Simulation summary

TiWV2C4 (#12); r2SCAN; mean distance between the titanium site and the 6 closest atoms 2.141 angstrom
HfTiS3Se (#8); r2SCAN+D3(BJ); mean distance between the titanium site and the 6 closest atoms 2.468 angstrom
Ti2MoSeTe5 (Cm); r2SCAN+rVV10; mean distance between the titanium site and the 6 closest atoms 2.743 angstrom
CdTiSi2O7 (#5); r2SCAN; mean distance between the titanium site and the 6 closest atoms 1.971 angstrom
Ba2Ag2TiSe4S (Cm); PBEsol; mean distance between the titanium site and the 6 closest atoms 2.570 angstrom
Hf2TiS4Se2 (#8); rev-vdW-DF2; mean distance between the titanium site and the 6 closest atoms 2.477 angstrom
Ti4GeSSe9 (#8); r2SCAN+D3(BJ); mean distance between the titanium site and the 6 closest atoms 2.535 angstrom
TiTaSnS6 (#8); r2SCAN+rVV10; mean distance between the titanium site and the 6 closest atoms 2.452 angstrom